r2SCAN+rVV10 and r2SCAN predicts that cubic La-Cu-Bi compound La₃Cu₃Bi₄ [#220] (remark: signs depend on the cell's orientation) has a piezoelectric stress coefficient (e14) of -0.34 C/m².

r2SCAN + spin-orbit coupling gives tetragonal tantalum arsenide [#109] (remark: The undoped crystal's own electrons and holes change the coefficient by 10 μV/K or more up to 10²⁰ per cm³ at 300 K, up to 10²⁰ at 600 K and up to 10²¹ at 900 K, and the second set's often at heavier doping and lower temperature too. Those values, of which some even have their sign reversed, hang on the overlap, and on giving electrons and holes the same relaxation time. r2SCAN can close a real gap. HSE06 gives these bands no gap) a undoped Seebeck coefficient with scattering by density of states (300 K) of 63 μV/K, a undoped Seebeck coefficient with scattering by density of states (600 K) of 53 μV/K and a undoped Seebeck coefficient with scattering by density of states (900 K) of 41 μV/K.

r2SCAN+rVV10 gives monoclinic Cu₂As₄S₃Cl₂ [#11] (remark: without LO-TO splitting) a highest zone-center phonon frequency of 376 cm⁻¹.

r2SCAN meta-GGA predicts that ZnPtF6 [P-31c] (at 600 K) has a lattice thermal conductivity (a) of 2.3 W/(m K), a lattice thermal conductivity (b) of 2.3 W/(m K) and a lattice thermal conductivity (c) of 3.4 W/(m K).

r2SCAN meta-GGA gives monoclinic Ba₂NdAlO₅ (barium neodymium aluminum oxide) [#4] a powder d of 1.35 pm/V, a largest d with pump and harmonic polarised alike of 2.40 pm/V and a Miller ratio of 0.068 pm/V.

r2SCAN+U gives orthorhombic CrSnO₄B [#62] (absolute temperature 600 K) a lattice thermal conductivity (a) of 3.6 W/(m K), a lattice thermal conductivity (b) of 5.8 W/(m K) and a lattice thermal conductivity (c) of 4.2 W/(m K).

r2SCAN+U and HSE06 predicts that monoclinic MnNiP₂O₇ [#5] (remark: signs depend on the cell's orientation) has a piezoelectric strain coefficient (d34) of -5.9 pC/N and a piezoelectric strain coefficient (d36) of -15.8 pC/N.

r2SCAN meta-GGA gives D024 Pd₃Ti (absolute temperature 300 K) (remark: metallic, and in good metals electrons carry most of the heat; the lattice part leaves out scattering by electrons, so may be too high) an electronic thermal conductivity by Wiedemann Franz at 300 K of 20 W/(m K), a lattice thermal conductivity of 4.1 W/(m K), an isotopically pure lattice thermal conductivity of 4.2 W/(m K), a lattice thermal conductivity in 100 nm grains of 3.4 W/(m K), a lattice thermal diffusivity of 1.5 mm²/s, an isochoric heat capacity of 2.67 MJ/(m³ K) and a heat capacity weighted anharmonic linewidth percent of frequency of 1.4.

r2SCAN meta-GGA predicts that orthorhombic Ba₄Hf₃TiO₁₂ (barium hafnium titanium oxide) [#38] has a mean phonon frequency (Ba) of 105 cm-1, a mean phonon frequency (Hf) of 167 cm-1, a mean phonon frequency (Ti) of 321 cm-1 and a mean phonon frequency (O) of 380 cm-1.

r2SCAN+U predicts that Fe3TeO8 [P2] (at 300 K) has a frequency below which heat is carried (50%) of 80 cm-1 and a frequency below which heat is carried (90%) of 207 cm-1.

r2SCAN meta-GGA gives Mg2MnCr3S8 [R-3m] a highest phonon frequency of 401 cm-1, a mean phonon frequency of 244 cm-1, a Debye temperature of the mean phonon frequency of 468 K, a widest phonon gap of 21 cm-1, a zero point energy of 45.4 meV/atom and an isochoric specific heat at 298 K of 0.597 J/(g K).

r2SCAN meta-GGA predicts that MgAgAs-type SnAuSc (absolute temperature 300 K) has a frequency below which heat is carried (50%) of 43 cm-1 and a frequency below which heat is carried (90%) of 92 cm-1.